{"formula": "Ag9InSnSb", "sg": "P4mm", "case": "neutral Ag vacancy (next to 8 Ag, 2 In and 2 Sn), 24-atom cell, from the pure elements", "xc": "DFT-LDA", "remark": "doubtful: it includes the strain energy of another functional's geometry", "defect formation energy [eV]": 0.83}
{"formula": "LaTh2Ir3Cd3", "sg": "Amm2", "xc": "r2SCAN meta-GGA", "density of states within about 0.4 eV of the Fermi level [states/eV per atom]": 0.622, "energy of mixing from ThIrCd and LaIrCd in the P-62m structure [meV/atom]": -11.70}
{"formula": "MnFePdNi (110)", "sg": "P4mm", "case": "film thickness 3.8 Å", "xc": "SevenNet-0 (machine-learned potential)", "surface energy [J/m²]": 1.17}
{"formula": "Al4GeO8", "sg": "C2/m", "xc": "rigid-ion Morse (force field)", "remark": "without LO-TO splitting", "top optical phonon [cm⁻¹]": 953}
{"formula": "alpha-quartz-type BeF2 (0001)", "case": "film thickness 10.6 Å", "xc": "revTPSS", "remark": "doubtful: it includes the strain energy of another functional's geometry", "surface energy [J/m²]": 0.88}
{"formula": "NbMoCo4", "sg": "F-43m", "xc": "DFT (PBE)", "density of states within about 0.4 eV of the Fermi level [states/eV per atom]": 1.645, "spin polarisation near the Fermi level [%]": -11.78, "largest spin moment on one atom [μB]": 0.669, "energy of mixing from NbCo2 and MoCo2 in the Fd-3m structure [meV/atom]": 9.819}
{"formula": "Zr2N2ClBr", "case": "vanadium atom occupying a Zr lattice site (site 1 of 2) in a sheet, site fraction 1/8", "xc": "DFT (PBE)", "lattice constant a [Å]": 3.614, "height between the outermost atoms [Å]": 6.408, "mean distance from the doped site to its 4 nearest neighbours [Å]": 1.958, "change in area per atom [%]": -1.820}
{"formula": "Sn2S2SeTe", "sg": "P3m1", "case": "neutral antisite Sn on the Te sublattice, (0001) biaxial strain ε = -0.75% (indexed on the ordered crystal's axes), 24 atoms per cell, elemental reference states", "xc": "DFT-LDA", "remark": "doubtful: it includes the strain energy of another functional's geometry", "defect formation energy [eV]": -0.11}
{"formula": "Zr2TiSnN4Cl4", "sg": "Fmm2", "case": "free-standing 2D crystal, 3 monolayers", "xc": "PBE+D3(BJ)", "theoretical smallest direct gap [eV]": 1.320}
{"formula": "TiSnO4 (010)", "sg": "Cmmm", "case": "film thickness 6.7 Å", "xc": "DFT (PBEsol)", "electron affinity [eV]": 5.21}
{"formula": "Sn5SiGe6", "sg": "P3m1", "xc": "DFT (PBEsol)", "energy of formation [eV per atom]": 0.10}
{"formula": "MoSiC2", "sg": "P3m1", "case": "Ga atom occupying a Si lattice site (site 3 of 3), site fraction 1/12", "xc": "DFT (PBEsol)", "lattice constant a [Å]": 3.114, "lattice constant c [Å]": 16.45, "mean distance from the doped site to its 4 nearest neighbours [Å]": 2.021, "change in volume per atom [%]": 0.773}
{"formula": "Ga2TeSe", "sg": "R3m", "case": "free-standing 2D crystal, 2 monolayers", "xc": "DFT-LDA", "remark": "doubtful", "ionization potential [eV]": 4.94}
{"formula": "Sc2VN3", "sg": "P-3m1", "case": "(10-10) surface, 5.2 Å film", "xc": "DFT (PBE)", "density of states within about 0.2 eV of the Fermi level [states/eV per atom]": 0.542}
{"formula": "WNi", "sg": "P4/mmm", "xc": "DFT (PBEsol)", "density of states within about 0.2 eV of the Fermi level [states/eV per atom]": 0.906}
{"formula": "Pd6TeSe5", "sg": "R32", "xc": "DFT (PBE)", "remark": "doubtful: it includes the strain energy of another functional's geometry", "energy of mixing from PdSe and PdTe in the P63/mmc structure [meV/atom]": 10.75}
{"formula": "Ti3SnS8", "case": "Nb atom occupying a Ti lattice site in a sheet, site fraction 1/9", "xc": "r2SCAN+rVV10", "remark": "doubtful", "net spin moment of the cell [μB]": 0.500, "largest spin moment on one atom [μB]": 0.175}
{"formula": "BaScO2I", "sg": "Cmcm", "case": "(100) surface, 6.0 Å film", "xc": "HSEsol", "theoretical band gap [eV]": 3.36}
{"formula": "SnGeSi22", "sg": "P1", "xc": "r2SCAN meta-GGA", "mean electron mass [electron masses]": 0.27}
{"formula": "L10 NiPt (110)", "case": "film thickness 3.8 Å", "xc": "WC", "density of states within about 0.2 eV of the Fermi level [states/eV per atom]": 1.552, "spin polarisation near the Fermi level [%]": -55.40, "largest spin moment on one atom [μB]": 0.840}
{"formula": "WIrO4", "sg": "P21/c", "case": "(001) surface, 7.8 Å film", "xc": "DFT-LDA", "density of states within about 0.2 eV of the Fermi level [states/eV per atom]": 0.473}
{"formula": "ZrTiTe2Se2", "case": "free-standing 2D crystal", "xc": "DFT-LDA", "work function [eV]": 5.33}
{"formula": "Mn3Fe4 (0001)", "sg": "R-3m", "case": "film thickness 5.6 Å", "xc": "MEAM (force field)", "surface energy [J/m²]": 2.15}
{"formula": "WMoTe4", "sg": "P21/m", "case": "Se substituting for Te (site 3 of 4), 1 in 16", "xc": "DFT (PBE)", "density of states within about 0.4 eV of the Fermi level [states/eV per atom]": 0.327}
{"formula": "W2Mo2S7Se", "sg": "Pm", "xc": "optB88-vdW", "remark": "doubtful: it includes the strain energy of another functional's geometry", "energy of formation [eV per atom]": -0.99}
{"formula": "Al3InN4", "sg": "Cm", "case": "(010) surface, 6.4 Å film", "xc": "vdW-DF-cx", "electron affinity [eV]": 3.74}
{"formula": "δ′-NbN", "sg": "P63/mmc", "case": "neutral N vacancy, 36-atom cell, N-rich", "xc": "RPBE", "remark": "doubtful: it includes the strain energy of another functional's geometry", "defect formation energy [eV]": 2.77}
{"formula": "AgIn (11-20)", "sg": "P3m1", "case": "film thickness 7.8 Å", "xc": "DFT (PBEsol)", "work function [eV]": 4.03}
{"formula": "Al2PAs (11-20)", "sg": "P3m1", "case": "film thickness 15.7 Å", "xc": "MACE-MPA-0 (machine-learned potential)", "surface energy [J/m²]": 0.64}
{"formula": "RhO2", "sg": "P42/mnm", "case": "(100) surface, 8.9 Å film", "xc": "DFT (PBE)", "density of states within about 0.2 eV of the Fermi level [states/eV per atom]": 0.861}
{"formula": "PtPdGeSi (100)", "sg": "Pmn21", "case": "film thickness 3.6 Å", "xc": "DFT (PBEsol)", "remark": "doubtful: it includes the strain energy of another functional's geometry", "surface energy [J/m²]": 1.22}
{"formula": "GeSi2N4", "sg": "I-42d", "case": "neutral interstitial H atom, supercell size: 28 atoms, reference: pure elements", "xc": "DFT (PBE)", "defect formation energy [eV]": 2.30}